Computed values

PBEsol+SOC run on rhombohedral NiO (R-3m, No. 166), ε_[1-100] = +0.75%, uniaxial (remark: doubtful) finished: mean electron effective mass = 0.91 electron masses
BLYP run on monoclinic Cs2SiS3 (C2/m, No. 12) (remark: doubtful: it includes the strain energy of another functional's geometry) finished: formation energy = -1.18 eV per atom
BEEF-vdW run on hexagonal NaCuSe (P63/mmc, No. 194) finished: shear modulus (Hill average) = 20.25 GPa, Young's modulus (Hill average) = 52.05 GPa, elastic constant C11 = 108.0 GPa, elastic constant C12 = 50.74 GPa, elastic constant C13 = 15.21 GPa, elastic constant C33 = 41.69 GPa
r2SCAN+D3(BJ) run on orthorhombic CSe2 (Pnma, No. 62) finished: computed smallest direct gap = 2.488 eV